Simulation summary

HSE06 predicts that a substitutional fluorine impurity at the oxygen site complexed with a substitutional carbon impurity at the oxygen site in ferroelectric orthorhombic hafnium(IV) oxide (charge +2, spin 1/2, on the O site with 3 Hf at a mean 2.10 Å and the O site with 3 Hf at a mean 2.10 Å, about C1 symmetry, nucleus: Hf with 7 O at 2.04 to 2.21 Å and 1 C at 2.85 Å, 2.85 Å from the atom with the most spin) (remark: the electron may be partly the host's own; the isotropic part lacks core polarization) has an isotropic ¹⁷⁷Hf hyperfine coupling a of 6.94 MHz and an axial ¹⁷⁷Hf hyperfine coupling b (A∥ = a + 2b) of 1.17 MHz.